magnesia, N atom occupying an O lattice site neighboring a Na atom occupying a Mg lattice site, charge +1, spin 1/2, about Cs symmetry, nucleus: Mg with 5 O at 1.93 to 2.15 Å and 1 N at 1.97 Å, 1.97 Å from the atom with the most spin
functional: HSE06
remark: this charge is never the stable one; the isotropic part lacks core polarization
²⁵Mg principal hyperfine coupling constant of smallest magnitude: 1.81 MHz
magnesium-25 hyperfine interaction along the principal axis of second-strongest coupling: 2.68 MHz
largest-magnitude principal value of the ²⁵Mg hyperfine tensor: 2.75 MHz